Mn2Sn2O5 in P-1 by r2SCAN+U+rVV10 (remark: the magnetic order is undecided) => net magnetic moment 0.00 μB/atom
LaMnHfO5 in P21 by r2SCAN+U => formation energy -3.29 eV/atom
Co$_2$N in Cmmm by DFT (r2SCAN) => net magnetic moment 1.01 μB/atom
ZrHfNi$_2$S$_6$ in P2/m by r2SCAN+rVV10 => volume 18.7 Å³/atom
CuAlS2 in P-4m2, no spin by r2SCAN+rVV10 => formation energy -0.96 eV/atom
Cr3MnB8 in R-3m, no spin by DFT (r2SCAN) => density 5.36 g/cm³, cohesive energy 5.57 eV/atom, states at Fermi level 0.331 per eV per atom
Y$_6$B in R-3 by DFT (r2SCAN) => volume 31.0 Å³/atom
IrP$_2$O$_5$ in P-1 by r2SCAN+rVV10 => net magnetic moment 0.00 μB/atom
Bi$_2$RuO$_7$ in P-1 by r2SCAN+rVV10 => volume 13.8 Å³/atom
BiAgTe$_2$ in Fd-3m, without spin polarization by r2SCAN+rVV10 => formation energy -0.18 eV/atom
LaF$_3$ in P6$_3$/mmc by DFT (r2SCAN) => bulk modulus 122 GPa; vs expt.: LaF3 (P-3c1): bulk modulus = 100 GPa
In3C5F5 in P1 by r2SCAN+rVV10 => density 4.49 g/cm³, energy above competing phases 29 meV/atom, cohesive energy 5.34 eV/atom, states at Fermi level 0.00 per eV per atom
RhBa$_3$As$_3$ in P6$_3$ by DFT (r2SCAN) => volume 36.0 Å³/atom
Au$_3$YO$_3$ in P1 by DFT (r2SCAN) => formation energy -1.43 eV/atom
RuCu$_2$O$_4$ in P-1 by DFT (r2SCAN) => density 6.21 g/cm³, energy above competing phases 204 meV/atom, cohesive energy 4.38 eV/atom
Nb$_6$BaK$_5$O$_{18}$ in P-3m1 by DFT (r2SCAN) => shear modulus 115 GPa, Young's modulus 286 GPa